Al2 N1 Ni1 Zr3 in Fd-3m, temperature: 300 / Boltzmann equation in r2SCAN / ⟨Γ/ω⟩ (phonon BTE, r2SCAN, 300 K) 0.46 % / off-diagonal share of the lattice thermal conductivity at room temperature from r2SCAN Boltzmann transport 2.33 %
Be1 Br2 I4 K2 Sr1 in C2/c / Boltzmann equation in r2SCAN / ⟨Γ/ω⟩ (phonon BTE, r2SCAN, 300 K) 17.34 %